DFT results

amorphous SiO2 with 4.1 OH per nm², C atom (in a molecule with no bond to the surface; bonded to 3 H and Hf; C-Hf 2.24 Å) of intact adsorbed HfCp2Me2, coverage 0.69 per nm²
functional: r2SCAN on r2SCAN+rVV10 geometries
remark: one small patch, and a learned potential made the glass; the surface is metastable, as it has a lower form
ground-state q_Bader(C): -0.42 e
net Bader charge of the core-ionized carbon atom, core-hole charge included: -1.23 e
number of electrons gained by the adsorbate on core-hole formation from Bader analysis, which overestimates the charge transfer: 0.06

interstitial O in a-InGaZnO₄ cooled at a rate of 270 K ps⁻¹, at a site where it rests at charge 0 as a peroxide ion, with O bonded to In at 2.16 Å, In at 2.19 Å, Zn at 2.37 Å, and O bonded to Zn at 1.96 Å, Zn at 2.06 Å
functional: HISS
remark: a learned potential made the glass; not checked against measurements, and a related check on crystals missed; a single hole may be bound too weakly; one site in one model; a lower form of another sort isn't counted
(-/0) acceptor level below the conduction band: 0.59 eV
(2-/-) double acceptor level below the conduction band: 1.83 eV
(-/0) acceptor level above the valence band: 2.83 eV
(2-/-) double acceptor level above the valence band: 1.59 eV

silicon (100) surface, 2×1 dimer reconstruction, with one hydrogen atom on each dimer atom, reaction Si-H* + MoO2Br2 → Si-Br* + MoHO2Br, 1.18 nm² supercell
functional: r2SCAN+rVV10
Si–Br separation at the saddle point for the bond that forms: 2.67 Å
Mo–H separation at the saddle point for the bond that forms: 1.82 Å
dTS(Si–H) of the bond cleaved in the reaction: 1.73 Å
minimum possible magnitude of the transition state's imaginary frequency: 54 cm-1

amorphous In-Ga-Zn oxide (In:Ga:Zn = 1:3:2), In atom (bonded to 5 O; 3.22 Å from the defect) at interstitial H (charge -1; as H on metal; nearest metals Zn at 1.7 Å, In at 1.8 Å, Ga at 2.8 Å, In at 3.2 Å and Zn at 3.2 Å)
functional: HSE06 on r2SCAN geometries
remark: such values missed their lab check, which had only other elements; a learned potential made the glass; the structure isn't a minimum in HSE06; usually not the lowest form at this charge
C_Q(¹¹⁵In): 400 MHz

a-Ga-Zn-O (cation ratio Ga:Zn = 5:1), interstitial H (charge 0; as H on metal; nearest metals Zn at 1.8 Å, Zn at 2.3 Å, Ga at 2.5 Å, Ga at 2.9 Å and Ga at 3.1 Å)
functional: HSE06 on r2SCAN geometries
remark: not checked against measurements; a learned potential made the glass; this form is never the stable one in HSE06
rms width of the whole ESR spectrum from In, Ga and H hyperfine coupling: 21.5 mT
standard deviation of the full EPR spectrum due to In, Ga and H hyperfine splittings excluding the largest-contributing nucleus: 2.1 mT
spin delocalization (participation ratio, fraction of the ~170-atom cell): 0.022

gas-phase DEA reaction RuClBr₃ + e⁻ → RuBr₃ + Cl⁻
functional: r2SCAN-D4//ωB97X-D3(BJ)
remark: not checked against measurements
minimum energy thermochemically required for the reaction at 0 K: -0.87 eV

NbC [Fm-3m], dissolved Cu, rich limits set by the pure elements or spontaneous vacancies, ignoring other compounds
functional: r2SCAN meta-GGA
remark: not checked against measurements; this route is in doubt
equilibrium activation energy for diffusion by the interstitial mechanism, relative to its most stable site (Nb-rich limit): 5.17 eV
equilibrium activation energy for diffusion by the interstitial mechanism, relative to its most stable site (C-rich limit): 5.11 eV

initially clean Ge(100)-p(2×2) with buckled dimers after adsorption of 6.3 Br atoms per nm², removal of one surface atom as GeBr2(g), 1.28 nm² surface cell
functional: HSE06//r2SCAN+rVV10
remark: not checked against measurements; an upper bound
removal energy of the most easily removed site found, with surface species providing any ligands: 3.22 eV

P–Pb pair (neutral atoms, isolated), lowest electronic state found, relative to the separated-atom limit
functional: scalar-relativistic ωB97M-V
remark: not checked against measurements; lacks spin-orbit coupling, which matters here
two-body interaction energy at 1.6 Å separation: 9.691 eV
two-body interaction energy at 1.8 Å separation: 2.066 eV
two-body interaction energy at 2 Å separation: -1.105 eV
two-body interaction energy at 2.2 Å separation: -2.218 eV

interstitial N₂ molecule in 4:1:1 amorphous In-Ga-Zn oxide (ratio In:Ga:Zn), electron chemical potential at the CBM, N₂ gas reservoir
functional: r2SCAN meta-GGA
remark: a learned potential made the glass; not checked against measurements; without dispersion
site-to-site standard deviation of the formation energy E_f in the 0 charge state (sites beside voids): 0.32 eV

clean GaAs(001) β2(2×4), reaction H2S(g) → SH* + H* (dissociative adsorption; SH goes to the Ga atom and H to the As atom) at a threefold atom at the trench's edge and the dimer atom that it bears (bare Ga and bare As), 2.55 nm² surface cell
functional: rev-vdW-DF2//r2SCAN+rVV10
remark: r2SCAN+rVV10 missed its lab check on barriers
Ea (relative to the adsorbed state): 0.73 eV
transition-state energy relative to the separated reactants: 0.07 eV
activation energy of the reverse reaction: 0.91 eV

hydroxylated (1̄11) face of monoclinic-phase HfO₂ bearing 2.3 terminal and 2.3 bridging OH groups per square nanometer, surface Hf atom (bonded to 6 O, and to Cl of the adsorbate; 1.9 Å below the adsorbate-free surface's top heavy atom; one of 2 alike) beside the adsorbed product of the step O-H* + Si2Cl6 → O-Si(SiCl3)Cl2* + HCl (SiCl3 = trichlorosilyl), surface coverage 0.76 nm⁻²
functional: r2SCAN ΔSCF on r2SCAN+rVV10 geometries
remark: its lab check passed, but had no case like this; the product may have lower forms; less sure for a transition metal in a compound
initial-state term of ΔEB(Hf 4f7/2) relative to the substrate line: 0.17 eV

beta-trisilicon tetranitride [P6₃/m, No. 176], substitutional vanadium on the silicon site, ground-state structure at each charge state q
functional: HSE06 hybrid DFT
remark: the supercell may bias an open shell's anisotropy; not checked against measurements
algebraically smallest eigenvalue of Pij, the elastic dipole tensor, in the 0 charge state (positive if the crystal expands): 6.7 eV
second-largest principal component of the elastic dipole tensor for charge state 0 (positive if the defect expands the lattice): 8.9 eV
P1 in the 0 charge state (elastic dipole principal values ordered P1 ≥ P2 ≥ P3, positive for dilatation of the crystal): 11.9 eV

(Sc, Nb) co-doped SrTiO₃ perovskite (1 Sc and 1 Nb on Ti sites per 4 f.u.), 0 K clamped monodomain response, lowest-energy atomic arrangement found, zero-stress geometry in P1, axes apc ≤ bpc ≤ cpc
functional: r2SCAN+rVV10 with PBEsol's Born charges and ε∞
remark: this method missed its lab check; functionals disagree on how polar it is; the cell is polar, so this may be a frozen ferroelectric's response; omits the quantum motion that keeps real SrTiO3 non-polar
effective k value along c over ±1 MV/cm: 115
induced polarization at 1 MV/cm in the stiffer direction along the c axis: 9.35 μC/cm2
energy storage density at 1 MV/cm in the stiffer direction along the c axis: 3.91 J/cm³
dielectric polarization induced by a c-axis bias of 1 MV/cm of the softer polarity: 10.79 μC/cm2
Wst at 1 MV/cm (field along the softer of ±c): 4.37 J/cm³

wurtzite gallium mononitride, substitutional fluorine on the nitrogen site, uncharged, F shifted off its lattice site, akin to an interstitial next to a vacancy, 1E20 defects per cm³
functional: r2SCAN + T-matrix and Boltzmann transport
remark: this method missed its lab check; rough, as an atom is too loosely held to be harmonic
mean inverse phonon lifetime at 1 THz from defect-induced force-constant changes alone: 0.65 ns⁻¹
mean inverse phonon lifetime at 1.5 THz from defect-induced force-constant changes alone: 6.7 ns⁻¹
mean inverse phonon lifetime at 2 THz from defect-induced force-constant changes alone: 140 ns⁻¹
mean inverse phonon lifetime at 3 THz from defect-induced force-constant changes alone: 100 ns⁻¹
mean inverse phonon lifetime at 4 THz from defect-induced force-constant changes alone: 57 ns⁻¹
mean inverse phonon lifetime at 6 THz from defect-induced force-constant changes alone: 67 ns⁻¹

one Ta-for-Si substitution 4.4 Å deep in tetragonal WSi₂(112) with Si termination
functional: r2SCAN+rVV10 on rescaled rev-vdW-DF2 geometries
remark: the same calculation in rev-vdW-DF2 missed its lab check on pure metals
substitutional energy of Ta at the Si site (μ_Ta and μ_Si from the pure solids): 1.63 eV

Ru(0001)-(1×1)-H with H in all fcc hollows, N atom (bonded to H, 2 C and Zr) of intact adsorbed Zr(NMe2)4, surface coverage 0.99 nm⁻²
functional: PBEsol ΔSCF on r2SCAN+rVV10 geometries
remark: its lab check passed, but had no case like this; partly dissociated, with a bond stretched by over 18%; a bond of the surface opens
N 1s core-level binding energy (CLBE, Fermi-level reference, aligned to one measured peak): 399.25 eV

Br–Ba pair (neutral atoms, isolated), putative electronic ground state
functional: scalar-relativistic r2SCAN
relative energy E_rel of the second-lowest vs. the lowest electronic configuration found at 1 Å: 0.42 eV
relative energy E_rel of the second-lowest vs. the lowest electronic configuration found at 1.1 Å: 0.03 eV
relative energy E_rel of the second-lowest vs. the lowest electronic configuration found at 1.2 Å: 0.69 eV
relative energy E_rel of the second-lowest vs. the lowest electronic configuration found at 1.4 Å: 0.13 eV
relative energy E_rel of the second-lowest vs. the lowest electronic configuration found at 1.5 Å: 0.20 eV
relative energy E_rel of the second-lowest vs. the lowest electronic configuration found at 1.6 Å: 0.39 eV

vacant O site near the boundary between non-crystalline Al₂O₃ and non-crystalline In₃GaZn₂O₈, 2.2 Å into the amorphous Al2O3 from interface 1, total charge +2, reaction: H in the O vacancy + H on a nearby anion → the vacancy + H2
functional: HISS + transition-state theory with a kT/h prefactor
remark: one path at one site in one model; the reactants have a lower arrangement; not checked against measurements
base-10 logarithm of the zero-point-corrected forward rate in s⁻¹ at 125 °C: 1.5
base-10 logarithm of the zero-point-corrected forward rate in s⁻¹ at 400 °C: 6.4

gaseous Mo(iPrCp)H2, name: dihydrido(isopropylcyclopentadienyl)molybdenum
functional: PBE0-D3(BJ)//ωB97X-D3(BJ)
remark: not checked against measurements
first vertical ionization energy: 7.53 eV
adiabatic ionization energy (rearranged cation): 6.32 eV
vertical first electron affinity: 0.72 eV

a vacancy of Al paired with O in place of N at the 180° domain wall on (11-20) in wurtzite AlN, the armchair inversion boundary, charge -2, defect at (0.333, 0.667, 0) and (-0.333, 0.333, 0) of the non-polar parent's cell, one defect per 107 Å² of wall, wall moving held flat
functional: LDA on r2SCAN+rVV10 geometries
remark: not checked against measurements; uncorrected for its images' field, which can attract the wall
highest overall energy barrier for domain-wall motion past the defect in the easier direction: 2.388 eV
largest overall uphill energy for the domain wall to get past the defect, harder of the two directions: 2.461 eV

threefold-coordinated Si site (two Si neighbors, one O neighbor) with H added to its dangling bond near the Al₂O₃/Si(001) boundary, at a depth of 0.6 Å in Si, measured from interface 2 between its lower (001) face and Al₂O₃
functional: HISS
remark: one site in one model; a lower structure may be missing; the same calculation in HSE06 missed its lab check
Eb(H) at constant q = 0 (vs. free H atom, Eb > 0 means bound): 3.57 eV
dissociation energy to release a free H atom with the Fermi level at the VBM of Si (positive if bound): 3.17 eV
binding energy relative to an isolated H atom with the Fermi level at Si midgap (positive = bound): 3.57 eV
dissociation energy to release a free H atom with the Fermi level at the CBM of Si (positive if bound): 2.94 eV

Al(CH₃)Cl* → AlCl* + CH₃* step on the Al-terminated (110) facet of γ-TiAl
functional: harmonic transition-state theory on optB88-vdW//rev-vdW-DF2
remark: the same calculation in rev-vdW-DF2 missed its lab check on barriers
200 °C forward rate constant, log10(k/s⁻¹): 7.8
300 °C forward rate constant, log10(k/s⁻¹): 8.6
400 °C forward rate constant, log10(k/s⁻¹): 9.1
log10 of the reverse rate constant in s⁻¹ at 300 °C, per site at unit coverages: 11.1

gaseous Ti(N(CH3)2)3Cl
functional: ωB97X-D3(BJ)
total dipole moment: 3.66 D

gas-phase reaction HfCp2(OtBu)2 → HfCp2(OtBu) + OtBu
functional: ωB97M(2)//PBE0-D3(BJ)
remark: not checked against measurements
reaction enthalpy for bond cleavage at 298 K: 427.8 kJ mol⁻¹

gas-phase ion-pair formation e⁻ + Ru(EtCp)Me(CO) → Ru(EtCp)Me⁻ + CO⁺ + e⁻
functional: r2SCAN-D4//ωB97X-D3(BJ)
remark: not checked against measurements; a ground state's spin is unsure
minimum energy thermochemically required for the reaction at 0 K: 15.75 eV

Cl-adsorbed Cu(110) (θ = 1.4 Cl/nm², initially adsorbate-free surface), removal of one surface atom as Cu(g), 0.72 nm² surface cell
functional: RPBE//r2SCAN+rVV10
remark: not checked against measurements; an upper bound
removal energy of the most easily removed site found, with surface species providing any ligands: 3.34 eV

[VOCl(H₂O)₄]⁺ in aqueous solution, octahedral structure, 2S + 1 = 2
functional: ωB97M-V/SMD//B3LYP-D4 with 12 explicit outer waters
net intrinsic atomic orbital charge of the outer-sphere water molecules: 0.54 e

LiNbO3-type lithium metatantalate, substitutional indium on the tantalum site
functional: DD-RSH-CAM
nearest-neighbour distance dNN of In (neighbour: O), charge -2: 2.08 Å
In displacement from the ideal lattice site, charge state -2: 0.02 Å

wurtzite-type GaN with strontium substituted on 12.5% and titanium on 12.5% of the cation sites, fully relaxed, single Ga₃₆Sr₆Ti₆N₄₈ SQS
functional: DFT (PBEsol)
remark: not checked against measurements
clamped static relative permittivity perpendicular to the c axis: 12.73
static dielectric constant along c at fixed strain: 14.41

cubic CoSi₂ (cobalt disilicide) [Fm3̄m, No. 225], substitutional molybdenum on the cobalt site
functional: r2SCAN meta-GGA
remark: not checked against measurements
solution energy of Mo relative to bulk Mo and bulk Co: 2.62 eV

gaseous Sn(OAc), name: (acetato)tin
functional: B2GP-PLYP-D3(BJ)//ωB97X-D3(BJ)
remark: not checked against measurements
first vertical ionization energy: 6.67 eV
adiabatic ionization potential: 6.55 eV
vertical first electron affinity: 0.38 eV
EA (adiabatic, to the rearranged anion): 0.79 eV
VDE (rearranged anion): 1.37 eV